Computed values

## Pb₃Ge₂Si (space group #156), neutral point defect Ge_Pb (next to 1 Ge and 3 Si), 24-atom simulation cell, with respect to the elemental phases
DFT (PBE) results
formation enthalpy: -0.20 eV

## alpha-gallium oxide (space group #167)
DFT (PBEsol) results
calculated bandgap energy: 2.67 eV
measured: band gap 5.1 eV (α, corundum)

## orthorhombic NiGe (space group Pnma), (001) surface, 11.5 Å film
DFT-LDA results
remark: doubtful: it includes the strain energy of another functional's geometry
surface energy per unit area: 1.93 J/m^2

## TiTaC₂ (space group #166), vanadium substituting for Ta, 1/7 substitution
DFT (PBEsol) results
lattice parameter along the a axis: 3.078 Å
length of lattice vector c: 15.05 Å
average nearest-neighbor distance at the 6-coordinate dopant site: 2.149 Å
relative variation of the volume per atom: -1.404 %